DFT results

Crystal & Space group & System & Functional & Remark & Result & measured \\
\hline
MgSnSe2 & P4/mmm & 3 + 3 superlattice & DFT-PBEsol & - & density 5.278 g/cm³; mean distance to the nearest neighbour 2.746 Å; lattice constant a 4.084 Å; lattice constant c 17.03 Å; mean distance from Sn to its 6 nearest neighbours 2.924 Å; mean distance from Mg to its 6 nearest neighbours 2.820 Å & - \\
BaSrO2 & P-6m2 & 1 + 1 superlattice & rigid-ion Morse (force field) & - & bulk modulus 63 GPa & - \\
Pd$_2$V & Immm & - & vdW-DF-cx & doubtful: it includes the strain energy of another functional's geometry & energy of formation -0.30 eV/atom & - \\
A-type yttrium oxide & - & - & evGW@r2SCAN & - & calculated band gap 6.67 eV & Y2O3 (Ia-3): band gap = 5.6 eV (approximate value) \\
BaZnBiH & P3m1 & - & DFT-PBEsol & - & volume 23.6 Å³/atom & - \\
ScRbSe$_2$ & R3m & - & DFT-HSE06 & - & volume 27.7 Å³/atom & - \\
ZrCa$_2$SiO$_6$ & P4/mmm & 2 + 2 superlattice & BLYP & - & volume 12.3 Å³/atom & - \\
Co$_2$IrNb & Ama2 & - & SevenNet-0 (machine-learned potential) & - & shear modulus (Hill average) 50.10 GPa; Young's modulus (Hill average) 139.6 GPa; highest zone-centre vibration of the computed cell 202.3 cm⁻¹; Poisson's ratio (Hill average) 0.393; longitudinal speed of sound in a polycrystal 4.736 km/s; transverse speed of sound in a polycrystal 1.990 km/s & - \\
In$_2$SeS & Pmn2$_1$ & 2 + 2 superlattice & DFT-r2SCAN & - & energy of formation -0.67 eV/atom & - \\
GaLa$_3$Mg$_2$ & Cmmm & - & DFT-PBEsol & - & energy of formation -0.25 eV/atom & - \\
NiCoMn$_2$Si$_2$ & P2$_1$/c & 2 + 2 superlattice & DFT-r2SCAN & - & calculated band gap 0.00 eV & - \\
Ge$_2$SnPbC$_2$ & Imm2 & 1 + 1 superlattice & DFT-PBEsol & doubtful: the cells may differ in a second way, such as a distortion that only some of them made, so their differences needn't come from the stated change & volume 20.1 Å³/atom & - \\
AlScCu$_2$O$_4$ & R-3m & 1 + 1 superlattice & MACE-MPA-0+D3(BJ) (machine-learned potential) & - & bulk modulus 149 GPa & - \\
MoY$_2$O$_2$ & I4/mmm & - & DFT-r2SCAN & - & net moment 0.80 μB/atom & - \\
L12 Ni$_3$Mn & Pm-3m & - & PBEsol+DMFT & - & largest lasting moment of a d shell in the paramagnet 3.340 μB; largest instantaneous moment of a d shell 3.542 μB & - \\
Ti$_4$CN & Pmma & 2 + 2 superlattice & BEEF-vdW & - & volume 13.1 Å³/atom & - \\
SnCeO$_4$ & R-3m & 1 + 1 superlattice & DFT-HSE06 & - & density 7.457 g/cm³; mean distance to the nearest neighbour 2.226 Å; lattice constant a 3.687 Å; lattice constant c 18.32 Å; mean distance from Ce to its 8 nearest neighbours 2.315 Å; mean distance from Sn to its 8 nearest neighbours 2.224 Å & - \\
SnHgSr$_2$ & P4/mmm & - & PET-MAD-S 1.6 (machine-learned potential) & - & bulk modulus 40 GPa & - \\
RaN2 & C2/c & - & DFT-PBEsol & - & energy of formation -0.54 eV/atom & - \\
Y$_2$SrSe$_2$S$_2$ & P2/m & 1 + 1 superlattice & PET-MAD-S 1.6+D3(BJ) (machine-learned potential) & - & energy of formation -2.39 eV/atom & - \\
InAlK$_2$Sb$_2$ & Cm & 3 + 3 superlattice & DFT-HSE06 & - & mean distance from In to its 4 nearest neighbours 2.910 Å; mean distance from Al to its 4 nearest neighbours 2.776 Å & - \\
CuSrO$_2$ & Cmcm & - & r2SCAN+rVV10 & - & density of states within about 0.4 eV of the Fermi level 0.176 states/eV per atom & - \\
NiCoW$_8$ & P4/m & 1 + 1 superlattice & DFT-r2SCAN & - & net moment 0.22 μB/atom & - \\
Cs$_2$Al$_2$BiAsH$_2$ & #156 & 1/1 superlattice & HISS & - & mean electron mass 0.18 m_e & - \\